DFT results

Al4 Ir3 (space group C2/m); DFT-r2SCAN; volume: 14.8 Å3/atom
15R-SiC; HSE12s; theoretical largest gap near E<sub>F</sub>: 2.869 eV; theoretical E<sub>gap</sub> (HOMO-LUMO): 2.869 eV; vs experimental value: band gap 2.9 eV (15R, indirect)
Cd5 Mg1 Te6 (space group P2), Cd-site Zn (site 3 of 3), 1-in-10 replacement; DFT-r2SCAN; substitution energy E<sub>sub</sub>: 0.10 eV
(1 1 0)-oriented Al1 Mn1 Si1 surface (space group I4mm), 8.5 Å thick film; rVV10; γ<sub>surf</sub>: 1.94 J m-2